First-principles data

| crystal | space group | method | bulk modulus B [GPa] |
|---|---|---|---|
| tetragonal Hf2Ti2GeSi | #99 | DFT-PBEsol | 146 |
| tetragonal LiAgAlGaS4 | #82 | PET-OMat-S (machine-learned potential) | 54 |
| rhombohedral NaIrSe2 (sodium iridium selenide) | #166 | PET-OMAD-S (machine-learned potential) | 56 |
| orthorhombic Ir2Ru intermetallic | #71 | DFT-r2SCAN | 367 |
| trigonal Nb4V2CN5 | #156 | DFT-PBEsol | 331 |
| trigonal Ag3CuAl2 intermetallic | #156 | PET-OMAD-S (machine-learned potential) | 108 |
| cubic ZrAuCuIn intermetallic | #216 | DFT-HSE06 | 130 |
| Sc3Cu4Si2 | P-62m | DFT-PBEsol | 122 |
| hexagonal TaAuAl intermetallic | #189 | DFT-PBEsol | 180 |
| monoclinic ordered Bi2S2.5Te0.5 | #12 | PET-OMAD-S (machine-learned potential) | 21 |
| trigonal AgCaScF6 (silver calcium scandium fluoride) | #143 | DFT-r2SCAN | 107 |
| trigonal MgLaNi2P2 (magnesium lanthanum nickel phosphide) | #164 | MACE-MPA-0 (machine-learned potential) | 91 |